Computed values

PtNi<sub>2</sub> in Cmcm, no. 63 by r²SCAN -> magnetic moment per atom 0.65 Bohr magnetons per atom
SrSnO<sub>2</sub> in Pmmn, no. 59 by GGA-PBEsol -> harmonic average of the effective mass of holes over crystal directions 1.591 m_0
Mn<sub>3</sub>Si (trimanganese silicide) in Pm-3m, no. 221, at the lattice parameters of Mn<sub>3</sub>Ge by HSE -> magnetic moment per atom 3.20 Bohr magnetons per atom
HfZn<sub>3</sub> in I4/mmm, no. 139 by rMS-RPBEl -> DOS within ~0.4 eV of E<sub>F</sub> 0.319 states/eV per atom
Rh3Zn in Pmmm by r²SCAN -> mean atomic volume 13.6 Å³ per atom
InPO4 in I-4 by MACE-MPA-0 (machine-learned potential) -> Hill-averaged shear modulus G<sub>H</sub> 11.98 GPa, isotropic Young's modulus in the Voigt–Reuss–Hill (VRH) scheme 29.33 GPa, C11 43.91 GPa, C12 -4.74 GPa, C13 13.72 GPa, C33 26.19 GPa
cassiterite (stannic oxide), -3% [110] uniaxial strain by r²SCAN -> calculated minimum direct band gap 1.906 eV [experiment: unstrained SnO2 (rutile, P42/mnm): band gap = 3.5 eV]
Pb<sub>2</sub>ZrNbO<sub>6</sub> in R3m, no. 160 by GGA-PBEsol -> DOS within ~0.2 eV of E<sub>F</sub> 0.396 states/eV per atom
Sc<sub>5</sub>AgS<sub>8</sub> in F-43m, no. 216 by PET-MAD-S 1.6 (machine-learned potential) -> longitudinal sound speed in the polycrystalline material 5.672 km/s, isotropic aggregate V<sub>S</sub> 2.638 km/s, Θ<sub>D</sub> (elastic) 315.2 K
Hg<sub>3</sub>Se<sub>2</sub>Te in P3m1, no. 156 by PET-OMAD-S (machine-learned potential) -> bulk modulus B<sub>0</sub> 46 GPa
WMoSn in I4/mmm, no. 139, biaxial ε<sub>∥</sub> = -1%, (001) plane by GGA-PBEsol -> lowest optical-branch frequency at the BZ center (negative for an imaginary mode) 64.00 cm^-1
FrLi3S2 in P-3m1 by r²SCAN -> ΔE<sub>f</sub> -1.17 eV/atom
LaPtGa in P6<sub>3</sub>/mmc, no. 194 by GGA-PBEsol -> lowest optical-branch frequency at the BZ center (negative for an imaginary mode) 65.33 cm^-1
ZnHgO<sub>2</sub> in C2/c, no. 15, biaxial ε<sub>∥</sub> = -4.5%, (001) plane by HSE -> calculated band gap E<sub>g</sub> 2.28 eV
Ni4Ga3Ge in P4/mmm by GGA-PBEsol -> mean atomic volume 12.0 Å³ per atom
SrLaAuSTe<sub>2</sub> in Cmcm, no. 63 by BLYP (remark: doubtful: it includes the strain energy of another functional's geometry) -> ΔE<sub>f</sub> -1.39 eV/atom
ZrTa2SiC2 in P63mc by HSE -> calculated band gap E<sub>g</sub> 0.00 eV
Al<sub>3</sub>Se<sub>2</sub>S<sub>2</sub> in C2/m, no. 12 by r²SCAN -> ΔE<sub>f</sub> -0.91 eV/atom
Sn<sub>5</sub>S<sub>2</sub>Se<sub>2</sub>Te in R3m, no. 160 by PBEsol+SOC (remark: doubtful: it includes the strain energy of another functional's geometry) -> ΔE<sub>f</sub> -0.40 eV/atom
SrAgPO<sub>4</sub> in I-4, no. 82 by GGA-PBEsol -> harmonic average of the effective mass of holes over crystal directions 6.233 m_0, C11 81.60 GPa, C12 60.57 GPa, C13 52.28 GPa, C33 48.68 GPa
CsInS<sub>2</sub> in C2/c, no. 15 by GGA-PBEsol -> calculated band gap E<sub>g</sub> 2.44 eV
InZrTe in P4/nmm, no. 129 by r²SCAN -> calculated band gap E<sub>g</sub> 0.00 eV
Cd<sub>2</sub>Sn<sub>2</sub>S<sub>3</sub>Se in R3m, no. 160 by MS-PBEl -> calculated band gap E<sub>g</sub> 0.20 eV
Sr<sub>2</sub>ZnCd<sub>3</sub>Sn<sub>2</sub>Si<sub>2</sub> in C2, no. 5, at the lattice parameters of Sr<sub>2</sub>ZnCd<sub>3</sub>Ge<sub>2</sub>Si<sub>2</sub> by HSE -> DOS within ~0.2 eV of E<sub>F</sub> 0.166 states/eV per atom